HSE06 run on Ba7SnNb4V4O24 (space group C2, monoclinic) finished: volume = 13 Å^3/atom
r2SCAN run on (20-1) NbRh surface (space group P2/m, monoclinic) finished: surface energy σ = 2.2 J m-2
r²SCAN+DMFT at 600 K with a fixed double counting run on MnGa2 (space group P4/mmm, tetragonal), double counting: fixed, kelvin: 600 finished: percentage of magnetic-ion-derived states at the poorer edge of the DMFT gap Eg, reported as 0 if Eg is zero or set by a wide band = 0.00 %
HSE06 run on ZnBeTe2 (space group P-4m2) finished: theoretical Eg (direct) = 2.79 eV, theoretical fundamental gap including spin–orbit effects = 2.22 eV